DFT results

OFR2 gives a neutral Zr vacancy in ZrNi4Ga (space group F-43m) (24-atom cell, from the pure elements) (remark: doubtful: it includes the strain energy of another functional's geometry) a formation energy of 3.03 eV.